First-principles data

amorphous Ta2O5 with 4.7 OH per nm², reaction MoCl5 → MoCl4* + Cl* at a full inhibitor layer of acetylacetone (enol) (bound by Hacac + OH* → C5H7O2* + H2O; 3.1 per nm²), 1.27 nm² cell; r2SCAN+rVV10 (remark: not checked against measurements; a product has no bond to the surface, and might desorb; a surface atom is drawn up, over an unknown barrier; one patch of a glass that a learned potential made; other bonds change too; the slab has a lower form); reaction energy (from the separated reactants to the adsorbed products) -2.48 eV